First-principles data

Cs5AgO2Te (space group No. 123), neutral Ag vacancy defect, 36-atom cell by DFT (r2SCAN) → average outward movement of the atoms coordinating the defect site 0.236 Å, largest displacement magnitude among host-lattice atoms 0.236 Å
Nb2VW (space group No. 123), neutral antisite vanadium on the Nb sublattice, 32-atom cell by DFT (r2SCAN) (remark: not the ground state; doubtful) → average outward movement of the atoms coordinating the defect site -0.044 Å, largest displacement magnitude among host-lattice atoms 0.048 Å
ordered Zr0.25Ti1.75C (space group No. 6), neutral C vacancy defect (site 3 of 3), 36-atom cell by DFT (r2SCAN) → average outward movement of the atoms coordinating the defect site 0.038 Å, largest displacement magnitude among host-lattice atoms 0.110 Å
MnAgZn (space group No. 129), neutral Zn vacancy defect, 24-atom cell by DFT (r2SCAN) → average outward movement of the atoms coordinating the defect site -0.060 Å, largest displacement magnitude among host-lattice atoms 0.335 Å